Computed values

Ta_W in a-WN, averaged over sites
functional: RPBE on r²SCAN geometries
remark: not checked against measurements; a learned potential made the glass; sites were chosen for an easy hop of the host's atom
barrier to hop into a neighbouring W vacancy: 1.09 eV

Al_W in a-W50Si20N30, averaged over sites
functional: PBEsol on r²SCAN geometries
remark: not checked against measurements; a learned potential made the glass; other atoms move most in some hops; sites were chosen for an easy hop of the host's atom
barrier to hop into a neighbouring W vacancy: 0.73 eV

Li_W in a-W2N, averaged over sites
functional: DFT (r2SCAN)
remark: not checked against measurements; a learned potential made the glass; sites were chosen for an easy hop of the host's atom
barrier to hop into a neighbouring W vacancy: 0.34 eV

Al_W in a-W2N, averaged over sites
functional: RPBE on r²SCAN geometries
remark: not checked against measurements; a learned potential made the glass; some hops end in hardly any well; some hops don't start from their lowest state; sites were chosen for an easy hop of the host's atom
barrier to hop into a neighbouring W vacancy: 0.86 eV
activation energy of the vacancy hop relative to W's own (barrier difference less binding): -0.75 eV

Cu_W in a-W50Si20N30, averaged over sites
functional: DFT (r2SCAN)
remark: not checked against measurements; a learned potential made the glass; the glass settled further at some sites; sites were chosen for an easy hop of the host's atom
barrier to hop into a neighbouring W vacancy: 0.39 eV

Ir on W's site in amorphous W50Si20N30, mean over sites
functional: PBEsol on r²SCAN geometries
remark: not checked against measurements; a learned potential made the glass; the glass settled further at some sites; other atoms move most in some hops; sites were chosen for an easy hop of the host's atom
barrier to hop into a neighbouring W vacancy: 0.75 eV
activation energy of the vacancy hop relative to W's own (barrier difference less binding): -0.98 eV

Pt_W in a-WN, averaged over sites
functional: PBEsol on r²SCAN geometries
remark: not checked against measurements; a learned potential made the glass; some hops end in hardly any well; some hops don't start from their lowest state; sites were chosen for an easy hop of the host's atom
barrier to hop into a neighbouring W vacancy: 1.00 eV

P on W's site in amorphous WN, mean over sites
functional: RPBE on r²SCAN geometries
remark: not checked against measurements; a learned potential made the glass; some hops don't start from their lowest state; sites were chosen for an easy hop of the host's atom
barrier to hop into a neighbouring W vacancy: 0.80 eV

Si_W in a-WSi2, averaged over sites
functional: RPBE on r²SCAN geometries
remark: not checked against measurements; a learned potential made the glass; the glass settled further at some sites; sites were chosen for an easy hop of the host's atom
barrier to hop into a neighbouring W vacancy: 0.91 eV

Rh_W in a-W50Si20N30, averaged over sites
functional: DFT (r2SCAN)
remark: not checked against measurements; a learned potential made the glass; other atoms move most in some hops; some hops don't start from their lowest state; sites were chosen for an easy hop of the host's atom
barrier to hop into a neighbouring W vacancy: 0.69 eV

Hf_W in a-W2N, averaged over sites
functional: PBEsol on r²SCAN geometries
remark: not checked against measurements; a learned potential made the glass; some hops don't start from their lowest state; sites were chosen for an easy hop of the host's atom
barrier to hop into a neighbouring W vacancy: 0.83 eV

Cu on W's site in amorphous W39Si23N38, mean over sites
functional: DFT (r2SCAN)
remark: not checked against measurements; a learned potential made the glass; sites were chosen for an easy hop of the host's atom
barrier to hop into a neighbouring W vacancy: 0.91 eV